* Pb2MgSn2S5 in R-3m: PET-OMat-S (machine-learned potential) volume per atom 24.4 A^3/atom
* TiMoS4 in R3m: r²SCAN+D3(BJ) lowest Γ-point phonon frequency excluding acoustic modes (imaginary reported as negative) 33.53 cm-1
* CoAlGe in P4/nmm: WC mean density of states in a window of roughly ±0.2 eV centred on EF 0.438 states/eV per atom, spin polarization near EF 26.37 %, max. atomic spin moment ms 0.446 μ_B
* Sr3TiAl2O9 in P-3m1, ε_biax = -0.5% in the (0001) plane: PBEsol volume per atom 11.1 A^3/atom
* ordered Cd0.6Zn0.4Te in R3m, under uniaxial strain of -1.5% in the [11-20] direction: r2SCAN (remark: without LO-TO splitting) highest Γ-point phonon frequency 186 cm-1
* NiGe in P2_13: vdW-DF-cx lowest Γ-point phonon frequency excluding acoustic modes (imaginary reported as negative) 60.77 cm-1
* LaHf2Cd3In6 in C2/m: SOGGA volume per atom 22.0 A^3/atom
* Nb4TiCN4 in P-6m2: rSCAN volume per atom 10.9 A^3/atom
* BaSrTa2N2Se4 in I4mm: r²SCAN+rVV10 heat of formation -1.31 eV/atom
* Co3Si in P6_3/mmc, under uniaxial strain of -1.2% in the [0001] direction: HSE06 (remark: without LO-TO splitting) highest Γ-point phonon frequency 386 cm-1
* ZrNbCGa in P-3m1: PET-MAD-S 1.6 (machine-learned potential) (remark: without LO-TO splitting) highest Γ-point phonon frequency 584 cm-1
* Sr2AgCd in Amm2: HSE06 mean density of states in a window of roughly ±0.2 eV centred on EF 0.631 states/eV per atom, average vF 5.137 10⁵ m/s, arithmetic mean of the Voigt and Reuss shear moduli 9.57 GPa, VRH-averaged elastic modulus E 25.35 GPa, Poisson's ratio (Voigt–Reuss–Hill average) 0.325, isotropic aggregate VP 2.797 km s⁻¹